Calculated properties

* MgAs2O6 (space group P-31m): DFT-HSE06 computed smallest direct gap 5.45 eV
* Cu2WSe4 (space group I-42m): DD-r²SCANH with spin-orbit coupling E_g^dir − E_g (DD-r2SCANH) 0.23 eV
* Sr2Rh2Ga (space group C2/c): DFT-r2SCAN density ρ 6.52 g/cc, E_compound − E_competing phases -14 meV atom⁻¹, E_coh 3.99 eV per atom, total DOS at the Fermi energy 0.38 per eV per atom
* Ca2Pt4Al3 (space group Cmce): DFT-r2SCAN enthalpy of formation -1.12 eV per atom